{"formula": "trigonal In2AlAs2Sb", "sg": "P3m1", "case": "(11-20) surface plane, film 4.3 angstroms in thickness", "xc": "GGA-PBEsol", "ionization energy [eV]": 5.15}
{"formula": "rhombohedral cadmium hafnate", "sg": "R3c", "case": "(11-20) surface plane, film 5.5 angstroms in thickness", "xc": "r2SCANh", "ionization energy [eV]": 6.67}